formula; symmetry; theory; shear modulus μ [GPa]; modulus of elasticity [GPa]; negative ratio of transverse to axial strain; density [g/cm³]; bulk modulus B [GPa]; elastic anisotropy index Aᵁ
Sc4HfN4; R-3m; DFT-r2SCAN; 95.7; 240; 0.26; 5.91; 163; 1.3
Ti3Rh2In3; P-62m; DFT-r2SCAN; 62.8; 163; 0.30; 8.19; 135; 0.03
orthorhombic Y₅Ga₆; No. 65; DFT-r2SCAN; 51.5; 125; 0.22; 5.64; 73.8; 0.28
ScMgPt; Cmcm; DFT-r2SCAN; 41.4; 110; 0.33; 7.85; 104; 0.44
orthorhombic Ba₂Pd₈P; No. 38; DFT-r2SCAN; 37.6; 101; 0.34; 8.97; 104; 0.13
monoclinic Cu₂Al₂SeS₃; No. 5; DFT-r2SCAN; 36.4; 95.4; 0.31; 3.87; 83.8; 0.78
V3Ru3Pt2; Pmmm; DFT-r2SCAN; 143; 362; 0.26; 12.7; 255; 0.49
monoclinic Ti₆RhPt₅; No. 12; DFT-r2SCAN; 93.0; 243; 0.31; 12.4; 209; 0.83
tetragonal HfVO₄; No. 109; r²SCAN+U; 102; 256; 0.26; 7.22; 175; 1.4
hexagonal Ca₂Ni₁₂As₇; No. 174; DFT-r2SCAN; 45.0; 122; 0.36; 7.59; 143; 0.26
monoclinic MgGa₂S₄; No. 15; DFT-r2SCAN; 28.7; 71.4; 0.24; 3.29; 43.5; 0.83
orthorhombic Y₃Rh₇P₂; No. 65; DFT-r2SCAN; 59.5; 160; 0.34; 8.64; 167; 0.27
orthorhombic TaMnSi₂; No. 71; DFT-r2SCAN; 130; 320; 0.23; 9.13; 195; 0.07
rhombohedral ScIn₂CrO₆; No. 146; r²SCAN+U; 84.6; 221; 0.31; 6.03; 186; 0.08
monoclinic C₄H₈N₂OS; No. 14; r²SCAN+rVV10; 4.1; 11.2; 0.36; 1.45; 13.0; 12
rhombohedral La₂NiMnO₆; No. 148; r²SCAN+U; 67.9; 181; 0.33; 6.96; 178; 0.58
tetragonal AgIn₈; No. 139; DFT-r2SCAN; 5.7; 16.4; 0.44; 7.60; 45.5; 0.52
Ba2CaO2F2; I4/mmm; DFT-r2SCAN; 29.9; 78.3; 0.31; 4.85; 68.9; 2.5
hexagonal Sr₂ZnAs₂; No. 187; r²SCAN+rVV10; 27.7; 68.5; 0.24; 4.77; 41.2; 0.19
orthorhombic Mg₆In₅Sn; No. 71; DFT-r2SCAN; 18.6; 49.4; 0.33; 5.09; 47.2; 0.29
hexagonal TmRh₃B₂; No. 191; DFT-r2SCAN; 115; 297; 0.29; 10.7; 231; 0.21
C11H9CuN2O6P; P-1; r²SCAN+rVV10; 6.2; 16.8; 0.34; 2.06; 13.4; 14
trigonal K₂TeO₃; No. 147; DFT-r2SCAN; 14.9; 37.9; 0.27; 3.49; 26.8; 0.36
hexagonal La₃FeAlS₇; No. 173; DFT-r2SCAN; 26.3; 68.9; 0.31; 4.39; 58.8; 0.67